MgCoIrSn [#216] by GGA-PBEsol → average volume per atom 14.8 A^3/atom
InYGa [#189] by GGA-PBEsol → average volume per atom 22.2 A^3/atom